With transition-state theory on r2SCAN+rVV10, we obtain for the reaction O-WCl4* + GeH4 → O-WHCl3* + GeH3Cl (ligand swap with a co-reactant; following O-H* + WCl5 → O-WCl4* + HCl; the grafted W is bonded to one O and one OH of the surface) on α-cristobalite SiO₂(101) terminated by 4.9 non-geminal single silanol groups per nm² (1.63 nm² cell) (remark: not checked against measurements) a log10 of the rate coefficient in s⁻¹ for crossing the barrier out of the adsorbed state at 300 °C of 3.8 and a log10 of the rate coefficient in s⁻¹ for crossing the barrier out of the adsorbed state at 400 °C of 5.0.

With transition-state theory on r2SCAN+rVV10, we obtain for the reaction O-H* + Si2Cl6 → O-Si(SiCl3)Cl2* + HCl (first ligand exchange; SiCl3 = trichlorosilyl) on hydroxylated β-Ga₂O₃ substrate, (010) face, OH site density 5.8 nm^-2 (terminal) and 5.8 nm^-2 (bridging) (1.37 nm² cell) (remark: this method missed its lab check on barriers; a lower path may exist) a log10 of the rate coefficient in s⁻¹ for crossing the barrier out of the adsorbed state at 100 °C of 11.5, a log10 of the rate coefficient in s⁻¹ for crossing the barrier out of the adsorbed state at 200 °C of 11.7, a log10 of the rate coefficient in s⁻¹ for crossing the barrier out of the adsorbed state at 300 °C of 11.8 and a log10 of the rate coefficient in s⁻¹ for crossing the barrier out of the adsorbed state at 400 °C of 11.9.

With transition-state theory on rev-vdW-DF2//r2SCAN+rVV10, we obtain for the reaction AsH3(g) → AsH2* + H* (dissociative adsorption) at the two atoms of one dimer (bare Si and bare Si) on clean Si(001)-2×1 with a single Ge atom at the nearest non-bonded equivalent surface site (2.36 nm² cell) (remark: r2SCAN+rVV10 missed its lab check on barriers) a log10 of the rate coefficient in s⁻¹ for crossing the barrier out of the adsorbed state at 800 °C of 10.4 and a log10 of the rate coefficient in s⁻¹ for crossing the barrier out of the adsorbed state at 1000 °C of 10.7.

Calculations on the reaction (O)2Hf(NMe2)2* + H2O → (O)2Hf(NMe2)(OH)* + HNMe2 (co-reactant's ligand exchange; following O-H* + Hf(NMe2)4 → O-Hf(NMe2)3* + HNMe2 and then O-H* + O-Hf(NMe2)3* → (O)2Hf(NMe2)2* + HNMe2; the grafted Hf is bonded to four O of the surface) on hydroxylated monoclinic HfO2(-111), with 2.3 terminal OH and 2.3 bridging OH per nm² (1.31 nm² cell) with transition-state theory on rev-vdW-DF2//r2SCAN+rVV10 (remark: r2SCAN+rVV10 missed its lab check on barriers; the barrier may be largely the molecule's release from another site; the products lie above the transition state) yield a log10 of the rate coefficient in s⁻¹ for crossing the barrier out of the adsorbed state at 100 °C of 4.3, a log10 of the rate coefficient in s⁻¹ for crossing the barrier out of the adsorbed state at 200 °C of 6.1, a log10 of the rate coefficient in s⁻¹ for crossing the barrier out of the adsorbed state at 300 °C of 7.3 and a log10 of the rate coefficient in s⁻¹ for crossing the barrier out of the adsorbed state at 400 °C of 8.1.

Calculations on the etch step *Ga + *OH + HCl(g) + H2O(g) → *Ga-Cl + H2O(g) + H2O(g) (HCl turning OH into H2O, with H2O as the proton's relay) on slab of GaN(101̄0) with one OH adsorbed at each top-layer Ga site and one H at each top-layer N site (0.99 nm² cell) with transition-state theory on HSE06-D3(BJ)//r2SCAN+rVV10 (remark: not checked against measurements; the products lie above the transition state) yield a log10 of the rate constant of crossing the barrier in s⁻¹ (from an intermediate, 25 °C) of 7.5, a log10 of the rate constant of crossing the barrier in s⁻¹ (from an intermediate, 250 °C) of 10.0 and a log10 of the rate constant of crossing the barrier in s⁻¹ (from an intermediate, 600 °C) of 11.4.

With transition-state theory on ωB97M-V//r2SCAN+rVV10, we obtain for the reaction Mg(C5H5)2(g) + H* → MgC5H5* + C5H6(g) (exchange with a surface group; the molecule's C atom bonds to the surface group's H atom, and the rest of the molecule stays on the surface) at a surface P atom on H-passivated In₀.₅Ga₀.₅P(001) with a 2×2 reconstruction (one H on each dimer, 1.28 nm² cell) (remark: not checked against measurements; one random arrangement of the alloy; the products lie above the transition state) a log10 of the rate coefficient in s⁻¹ for crossing the barrier out of the adsorbed state at 400 °C of 5.2, a log10 of the rate coefficient in s⁻¹ for crossing the barrier out of the adsorbed state at 550 °C of 6.6 and a log10 of the rate coefficient in s⁻¹ for crossing the barrier out of the adsorbed state at 700 °C of 7.6.

Calculations on the reaction GeH4(g) → GeH3* + H* (dissociative adsorption) at the two atoms of one dimer (bare Si and bare Si) on 2×1 reconstruction of the clean Si(001) surface (2.36 nm² cell) with transition-state theory on rev-vdW-DF2//r2SCAN+rVV10 (remark: r2SCAN+rVV10 missed its lab check on barriers) yield a log10 of the rate coefficient in s⁻¹ for crossing the barrier out of the adsorbed state at 800 °C of 10.6 and a log10 of the rate coefficient in s⁻¹ for crossing the barrier out of the adsorbed state at 1000 °C of 10.8.

Calculations on the reaction Mg(C5H5)2(g) + H* → MgC5H5* + C5H6(g) (exchange with a surface group; the molecule's C atom bonds to the surface group's H atom, and the rest of the molecule stays on the surface) at a surface N atom on H/AlN(0001̄) (H on three top atoms in four, 1.00 nm² cell) with transition-state theory on ωB97M-V//r2SCAN+rVV10 (remark: not checked against measurements; crowded by its periodic images) yield a log10 of the rate constant in s⁻¹ from an intermediate at 1100 °C of 6.7, a log10 of the rate constant in s⁻¹ from an intermediate at 1350 °C of 7.6 and a log10 of the rate constant in s⁻¹ from an intermediate at 1600 °C of 8.3.